Compound, Space group, System, Method, Remark, Highest optical phonon frequency at Γ [cm^-1]
Al2BaO6Ti, R-3, -, SevenNet-l3i5+D3(BJ) (machine-learned potential), without LO-TO splitting, 644
S2Sc2Se, R-3m, -, r2SCAN+D3(BJ), without LO-TO splitting, 358
CoPtTi6, I4/mmm, -, PBEsol, without LO-TO splitting, 284
Ag2CoMo, Cmcm, -, MACE-MPA-0 (machine-learned potential), without LO-TO splitting, 221
CdMgO6Zn4, P3, -, MACE-MPA-0 (machine-learned potential), without LO-TO splitting, 529
RbLiSe, P4/nmm, +1.2% uniaxial strain along [100], PBEsol, without LO-TO splitting, 354
Co5Ni3Pd2, Amm2, -, SevenNet-0 (machine-learned potential), without LO-TO splitting, 284
Ba6Mn2N6O, R-3, -, r2SCAN, without LO-TO splitting, 836
InSbSe3, Cmc21, -, SevenNet-l3i5+D3(BJ) (machine-learned potential), without LO-TO splitting, 203
AuTi, Pm-3m, on the lattice of WAu, SevenNet-l3i5 (machine-learned potential), without LO-TO splitting, 141
NbTaZn6, P4/mmm, -, SevenNet-l3i5 (machine-learned potential), without LO-TO splitting, 224
MgPb4S2Se3, R3m, -, PET-OMat-S (machine-learned potential), without LO-TO splitting, 305
AlZnZr2, Pmmm, -, GAM, without LO-TO splitting, 323
As2Mg4P2Pb, P4/mmm, -, PET-OMat-S (machine-learned potential), without LO-TO splitting, 375
Mo4Pd3Pt, Fmm2, -, MACE-MPA-0 (machine-learned potential), without LO-TO splitting, 214
Cu2In2S5Zn, P1, -, PET-OMAD-S (machine-learned potential), without LO-TO splitting, 356
In4La2Pb2Rh, I4/mmm, -, MACE-MPA-0 (machine-learned potential), without LO-TO splitting, 167
KScTe2, R-3m, -, LDA, without LO-TO splitting, 243
CTe2, Cmce, at 3 GPa, HSE06+D3(BJ), without LO-TO splitting, 1040
Nb2Ru3Sn2, R3m, -, PBEsol, without LO-TO splitting, 238
AlIrMgRh, F-43m, -, LDA, without LO-TO splitting, 362
CrAs2, P-6m2, -, vdW-DF, without LO-TO splitting, 295
CuRhZn4, C2/m, -, PET-OMAD-S (machine-learned potential), without LO-TO splitting, 226
BIn3N6Sc2, P3m1, -, PBEsol, without LO-TO splitting, 659
O8SrTiV2, P-3m1, -, PET-MAD-S 1.6+D3(BJ) (machine-learned potential), without LO-TO splitting, 965
B5Al3N4As4, R3m, -, PET-OMAD-S (machine-learned potential), without LO-TO splitting, 1137
Mg2SnTe3, P-3m1, -, PBEsol, without LO-TO splitting, 252
CuInTe2, Pmn21, -, PET-MAD-S 1.6 (machine-learned potential), without LO-TO splitting, 186
Sb2Ga2P3As, P3m1, -, PET-OMAD-S (machine-learned potential), without LO-TO splitting, 375
AlAu7, Fm-3m, -, PET-OMat-S (machine-learned potential), without LO-TO splitting, 145
Cl2P, P-1, -, PET-OMAD-S+D3(BJ) (machine-learned potential), without LO-TO splitting, 483
GeIn2P4Sn, Fmm2, -, PET-OMAD-S (machine-learned potential), without LO-TO splitting, 358